Computed values

- alpha-Al₂O₃, complex of a nitrogen-for-oxygen substitution and a vacant aluminum site (N_O–Va_Al), charge -3, spin 1/2, about C1 symmetry, nucleus: O with 4 Al at 1.83 to 1.97 Å, 2.67 Å from the atom with the most spin: HSE smallest-magnitude principal value of the ¹⁷O hyperfine tensor -5.78 MHz, ¹⁷O HFC principal value Aii (second largest in magnitude) -5.80 MHz, ¹⁷O A-tensor eigenvalue of largest magnitude -14.6 MHz, A_iso^core(¹⁷O) 1.98 MHz
- formation of the FeBr₂⁺/O⁻ ion pair in electron collisions with free FeOBr₂ molecules: B2GP-PLYP-D3(BJ)//ωB97X-D3(BJ) (remark: not checked against measurements; spin-contaminated) thermochemical threshold Eth(0 K) 9.88 eV
- NaCl-type MgO with 4 Be substituted for Mg per 16 formula units, one quasi-random cell, (111) film at +2% biaxial strain, space group P1, pseudocubic axes a ≤ b ≤ c: DFT-LDA (remark: not checked against measurements; for one orientation of the dopants) unit cell parameter a 4.160 Å, b 4.167 Å, c 4.186 Å, volume per formula unit 18.11 Å^3, largest departure of a unit-cell angle from 90° 2.4 degrees
- reaction CCN* → CN* + C* on Mo3Si(110): non-spin-polarized r²SCAN+rVV10//rev-vdW-DF2 (remark: the same calculation in rev-vdW-DF2 missed its lab check; these minima needn't be the lowest) Ea (forward, from the last local minimum before the TS) 1.218 eV, activation energy for the back reaction from the local minimum just after the saddle point 0.790 eV
- gas-phase reaction B(tBu)Cl2 → BHCl2 + Me2C=CH2: ωB97M-V//PBE0-D3(BJ) (remark: not checked against measurements) ΔrH(298 K) 119.0 kJ/mol, Gibbs free energy change of the reaction at 298 K and 1 bar 69 kJ/mol, Gibbs free energy change of the reaction at 500 K and 1 bar 35 kJ/mol, Gibbs free energy change of the reaction at 700 K and 1 bar 1 kJ/mol
- isolated neutral Ni–Lu atom pair, lowest electronic state found, head-on collision, by centre-of-mass energy: scalar-relativistic LDA (remark: not checked against measurements) minimum internuclear distance at a collision energy of 1000 eV 0.638 Å, minimum internuclear distance at a collision energy of 3000 eV 0.4645 Å
- wz-GaN containing compensating V_cation (2.08% of cation sites) and V_N (2.08% of N sites), stress-free, Ga47N47 cell: GGA-PBEsol (remark: the same calculation in HSE06 missed its lab check) computed band gap (counting any defect levels) 0.57 eV
- reaction 2 MoO2Cl2(g) → Mo(s) + MoCl4(g) + 2 O2(g): ωB97M(2) with measured sublimation enthalpies (remark: the same calculation in ωB97M-V missed its lab check) ΔH(298 K) of reaction 9.79 eV